DFT results

- molybdenum mononitride (space group P6$_{3}$/mmc), neutral boron interstitial ($\mathrm{B_{i}}$), 32-atom cell, Mo-rich: PBEsol formation energy 4.67 eV
- Pb$_{4}$Se$_{5}$Sn (space group C2/m), neutral missing lead atom (VPb) (site 2 of 2), 30-atom cell, from the pure elements: PBEsol formation energy 1.89 eV
- layered Li$_{2}$MnO$_{3}$ (space group C2/m), neutral missing manganese atom (VMn), 36-atom cell, from the pure elements: r2SCAN (remark: doubtful: it includes the strain energy of another functional's geometry) formation energy 10.82 eV
- SSeZr (space group P-6m2), neutral missing zirconium atom (VZr) (next to 6 S), 24-atom cell, from the pure elements: LDA (remark: doubtful: it includes the strain energy of another functional's geometry) formation energy 6.28 eV
- In$_{3}$P$_{2}$Sb (space group P3m1), neutral antimony antisite on the phosphorus site (SbP) (site 2 of 2), 24-atom cell, from the pure elements: MACE-MPA-0 (machine-learned potential) formation energy 0.24 eV
- Mg$_{2}$STe (space group P3m1), neutral missing magnesium atom (VMg) (next to 1 S and 3 Te), 36-atom cell, from the pure elements: MACE-MPA-0 (machine-learned potential) formation energy 2.93 eV
- PbTi3O8 (space group Cmmm), neutral O vacancy (next to 1 O, 1 Pb and 2 Ti), 24-atom cell, from the pure elements: WC formation energy 0.97 eV
- FeGa$_{2}$Hf$_{6}$ (space group P-62m), neutral missing gallium atom (VGa), 27-atom cell, from the pure elements: MACE-MPA-0 (machine-learned potential) formation energy 2.73 eV
- N$_{2}$NbTa (space group P-6m2), neutral niobium antisite on the tantalum site (NbTa), 48-atom cell, from the pure elements: PET-MAD-S 1.6 (machine-learned potential) formation energy -0.13 eV
- O$_{6}$Si$_{2}$Ti (space group C222), neutral missing titanium atom (VTi), 36-atom cell, from the pure elements: PBE (remark: doubtful: it includes the strain energy of another functional's geometry) formation energy 16.51 eV
- alpha-quartz BeF2 (space group P3121), neutral Be vacancy, 27-atom cell, Be-rich: PET-OMat-S (machine-learned potential) formation energy 11.82 eV
- WMo2S3Se3 (space group Cm), neutral Cu interstitial, 27-atom cell, from the pure elements: optB88-vdW (remark: doubtful: it includes the strain energy of another functional's geometry) formation energy 2.17 eV
- tungsten trioxide (space group Pm-3m), neutral missing oxygen atom (VO), 32-atom cell, W-rich: TPSS (remark: doubtful: it includes the strain energy of another functional's geometry) formation energy 0.53 eV
- AlIn$_{2}$O$_{6}$Sc (space group R3), neutral lithium interstitial ($\mathrm{Li_{i}}$), 40-atom cell, from the pure elements: PBEsol formation energy 0.06 eV
- MgO$_{2}$Zn (space group Cm), neutral missing oxygen atom (VO) (site 8 of 8), 32-atom cell, from the pure elements: PBE formation energy 4.19 eV
- CaCdF$_{4}$ (space group R-3m), neutral cadmium interstitial ($\mathrm{Cd_{i}}$), 24-atom cell, from the pure elements: PBE+D3(BJ) (remark: doubtful: it includes the strain energy of another functional's geometry) formation energy 3.72 eV
- 4H-tin disulfide, neutral missing sulfur atom (VS) (site 2 of 2), 24-atom cell, S-rich: PBEsol (remark: doubtful: it includes the strain energy of another functional's geometry) formation energy 1.58 eV
- SeTeZn$_{2}$ (space group P-4m2), neutral missing selenium atom (VSe), 32-atom cell, from the pure elements: PBEsol formation energy 3.37 eV
- zinc-blende AlAs (space group F-43m), neutral Al-on-As antisite, 54-atom cell, Al-rich: PET-OMat-S (machine-learned potential) formation energy 2.54 eV
- SSeZn$_{2}$ (space group P3m1), neutral copper interstitial ($\mathrm{Cu_{i}}$), under +1% of biaxial strain in the (0001) plane, 36-atom cell, from the pure elements: PET-OMat-S (machine-learned potential) formation energy 1.79 eV
- Mo$_{2}$S$_{7}$SeW$_{2}$ (space group P3m1), neutral missing molybdenum atom (VMo) (site 1 of 2), 36-atom cell, from the pure elements: rev-vdW-DF2 formation energy 6.66 eV
- alumina (space group R-3), neutral missing oxygen atom (VO), 40-atom cell, Al-rich: PET-OMat-S (machine-learned potential) formation energy 1.77 eV
- Ge$_{4}$SSe$_{2}$Te (space group Pm), neutral tellurium antisite on the sulfur site (TeS), 32-atom cell, from the pure elements: rev-vdW-DF2 formation energy 0.67 eV
- AgInFe4O8 (space group I-4m2), neutral O interstitial, 28-atom cell, from the pure elements: WC (remark: doubtful: it includes the strain energy of another functional's geometry) formation energy -0.20 eV